Computed values

[r²SCAN+rVV10 with HSE06 band edges] cubic HfO2(110) on top of InGaP2(100) [zincblende (110)]: valence band offset (HfO2 relative to InGaP2) = -2.22 eV, conduction band offset (HfO2 relative to InGaP2) = 1.43 eV
[r²SCAN+rVV10 with HSE06 band edges] CdCN2(11-20) on top of perovskite CaSnO3(001): valence band offset (CdCN2 relative to CaSnO3) = 1.29 eV, conduction band offset (CdCN2 relative to CaSnO3) = 0.68 eV